DFT results

HSE06+D3 run on AgPbI3 in Cmc21, no. 36 finished: calculated smallest valence-to-conduction band separation at the same k-point = 3.06 eV, D_calc = 6.13 g cm⁻³, energy relative to competing phases = 35 meV atom⁻¹
an independent-particle absorption spectrum (r2SCAN, shifted to HSE06's gap) run on spinel ZnIn2O4 in Fd-3m, gap: HSE06, wavelength: 589, thickness: 500 finished: calculated optical absorption edge minus bandgap = 0.50 eV, n(589 nm) = 2.00, optical birefringence at 589 nm = 0.000
revTPSS run on La4Sb2Te in I4/mmm, no. 139 finished: volume = 33 Å^3/atom
r²SCAN run on GaSiO3 in P-31m finished: r2SCAN high-frequency relative permittivity = 3.30
DD-r2SCANH with spin-orbit coupling run on BaY2Te4 in Pnma, no. 62 finished: minimum direct energy gap less the fundamental gap with the dielectric-dependent hybrid DD-r²SCANH = 0.00 eV
r2SCAN, of the electrons alone, at long wavelengths run on Zn4O3S in I-42m, no. 121 finished: birefringence δ = 0.033, index of refraction (n) = 2.215
optB86b-vdW run on TaTe5 in Cmcm finished: D_calc = 7.39 g cm⁻³, energy relative to competing phases = 62 meV atom⁻¹, density of states at the Fermi energy = 0.51 per eV per atom
r2SCAN+rVV10 run on AlAsO3 (aluminium arsenite) in R-3, no. 148 finished: D_calc = 4.04 g cm⁻³, energy relative to competing phases = 0 meV atom⁻¹, cohesive energy = 5.39 eV per atom